DFT results

[LDA] ordered Sc0.5Al0.5N (P3m1), neutral scandium self-interstitial (Sc_{i}), calculated in a cell of 36 atoms: maximum displacement of a host atom from its unrelaxed position = 0.646 Å
[PBE] Pd2Pt2GeSi3 (Pm), neutral Si interstitial, 32-atom cell: maximum displacement of a host atom from its unrelaxed position = 1.681 Å
[PBEsol] Li2PdH4 (I4/mmm), neutral H interstitial, 28-atom cell: maximum displacement of a host atom from its unrelaxed position = 0.491 Å
[LDA] zinc-blende carborundum, neutral carbon self-interstitial (C_{i}), calculated in a cell of 54 atoms: maximum displacement of a host atom from its unrelaxed position = 0.646 Å
[PBEsol] antifluorite dimagnesium germanide, neutral interstitial lithium atom (Li_{i}), calculated in a cell of 24 atoms: maximum displacement of a host atom from its unrelaxed position = 0.081 Å
[r²SCAN] TaNb2C3 (P2/m), neutral H interstitial, 24-atom cell: maximum displacement of a host atom from its unrelaxed position = 0.158 Å
[r²SCAN] Zr2TaC (P63/mmc), neutral Ta interstitial, 32-atom cell: maximum displacement of a host atom from its unrelaxed position = 0.921 Å
[PBE] WAl12 (Im-3), neutral aluminum self-interstitial (Al_{i}), calculated in a cell of 26 atoms: maximum displacement of a host atom from its unrelaxed position = 0.609 Å
[r²SCAN] ScInSi2O7 (C2), neutral In interstitial, 33-atom cell: maximum displacement of a host atom from its unrelaxed position = 0.745 Å
[PBE] ordered In0.25Ga0.5Al0.25As (R3m), neutral gallium self-interstitial (Ga_{i}), calculated in a cell of 32 atoms: maximum displacement of a host atom from its unrelaxed position = 0.172 Å
[PBEsol] Mg2MnB6 (C2/m), neutral interstitial hydrogen atom (H_{i}), calculated in a cell of 27 atoms: maximum displacement of a host atom from its unrelaxed position = 0.117 Å
[LDA] Fe2Co3Ni3 (P-4m2), neutral interstitial oxygen atom (O_{i}), calculated in a cell of 32 atoms: maximum displacement of a host atom from its unrelaxed position = 0.164 Å
[PBEsol] wurtzite gallium(III) arsenide (P6_3mc), neutral gallium self-interstitial (Ga_{i}), calculated in a cell of 36 atoms: maximum displacement of a host atom from its unrelaxed position = 0.123 Å
[PBE] monoclinic NaOH (P21/m), neutral H interstitial, 24-atom cell: maximum displacement of a host atom from its unrelaxed position = 0.168 Å
[PBEsol] InGaNAs (P3m1), neutral gallium monovacancy (V_{Ga}), calculated in a cell of 36 atoms: maximum displacement of a host atom from its unrelaxed position = 0.452 Å
[PBE] wurtzite InP (P63mc), neutral In interstitial, 36-atom cell: maximum displacement of a host atom from its unrelaxed position = 0.230 Å
[PBE] ordered Sn0.0625Ge0.8125Si0.125 (P3m1), neutral interstitial hydrogen atom (H_{i}), calculated in a cell of 64 atoms: maximum displacement of a host atom from its unrelaxed position = 0.586 Å
[LDA] ZrO2 (P42/nmc), neutral Li interstitial, 24-atom cell: maximum displacement of a host atom from its unrelaxed position = 0.235 Å
[rev-vdW-DF2] ordered W0.5Mo0.5SeTe (P3m1), neutral molybdenum self-interstitial (Mo_{i}), calculated in a cell of 24 atoms: maximum displacement of a host atom from its unrelaxed position = 0.213 Å
[PBE+D3(BJ)] Hg2Sb2Te5 (P-3m1), neutral F interstitial, 36-atom cell: maximum displacement of a host atom from its unrelaxed position = 0.785 Å
[PBE+D3(BJ)] beta-vanadia (P2_1/m), neutral oxygen self-interstitial (O_{i}), calculated in a cell of 28 atoms: maximum displacement of a host atom from its unrelaxed position = 0.678 Å
[PBE+D3(BJ)] alpha-magnesium dichloride, neutral interstitial oxygen atom (O_{i}), +2% biaxial strain in the (0001) plane, 36-atom supercell: maximum displacement of a host atom from its unrelaxed position = 0.784 Å
[r²SCAN] ZrMoN2 (P-6m2), neutral interstitial oxygen atom (O_{i}), calculated in a cell of 32 atoms: maximum displacement of a host atom from its unrelaxed position = 2.273 Å
[PBE] SiSn (P3m1), neutral Sn interstitial, 36-atom cell: maximum displacement of a host atom from its unrelaxed position = 3.547 Å